formula, space group, functional, result
CsNbO3 (cesium niobate), "P2_1/c, monoclinic", r²SCAN, average volume of cesium atoms by Bader partitioning 36.2 Å3; average volume of niobium atoms by Bader partitioning 9.6 Å3; average volume of oxygen atoms by Bader partitioning 16.3 Å3
AgPd3, "I4/mmm, tetragonal", r²SCAN, Pd 4d projected DOS at the Fermi level (states/eV per Pd atom) 1.26; Ag 4d projected DOS at the Fermi level (states/eV per Ag atom) 0.11
Ge2KLuO6, "C2/c, monoclinic", r²SCAN, number of electrons in occupied 4s states per Ge atom 0.5; centre of gravity of the occupied Ge 4s states with respect to the top of the valence band -7.09 eV; number of electrons in occupied 4p states per Ge atom 1.0; centre of gravity of the occupied Ge 4p states with respect to the top of the valence band -3.87 eV; number of electrons in occupied 2p states per O atom 5.0; centre of gravity of the occupied O 2p states with respect to the top of the valence band -2.07 eV
Ni3AuAs8, R-3, r²SCAN, enthalpy of formation -0.20 eV/atom
Rb2TcI4Br2, I4/mmm, r²SCAN+rVV10, enthalpy of formation -1.05 eV/atom
Hf4NiAuP2, Pm, r²SCAN, reflectance at 450 nm 42 %; reflectance at 550 nm 41 %; reflectance at 633 nm 44 %; reflectance at 650 nm 44 %
Ga2Se5Sn2, "Pna2_1, orthorhombic", r²SCAN+rVV10, energy above the convex hull 0.0 meV per atom; E_coh 3.55 eV/atom; mass per unit volume 5.36 g/cm3; E_form (SOC) -0.599 eV/atom
BiF5Mg, "P2_1/c, monoclinic", r²SCAN shifted to the HSE06 gap, long-wavelength index of refraction 1.59; optical permittivity ε_opt 2.54; refractive index at 589 nm 1.61; long-wavelength refractive-index anisotropy 0.030; optical anisotropy Δn (589 nm) 0.031; νd 50